crystal	symmetry	case	method	result
ZrSc2Mg2	I4/mmm, #139	-	DFT-PBEsol	(ρλ)_ab 12.38 10⁻¹⁶ Ω m²; ρλ product along [001] 27.66 10⁻¹⁶ Ω m²; Poisson's ratio (Hill) 0.243; longitudinal sound velocity vl (polycrystalline) 5.476 km s⁻¹; transverse sound velocity vt of the polycrystalline aggregate 3.191 km s⁻¹; θD^el 371.9 K
B1 zirconium nitride	-	+3% biaxial strain in the (111) plane	DFT-PBEsol	(ρλ)_ab 7.049 10⁻¹⁶ Ω m²; ρλ product along [001] 6.864 10⁻¹⁶ Ω m²; strain energy Es 27.21 meV/atom; avg. in-plane stress (+ = tension) 12.59 GPa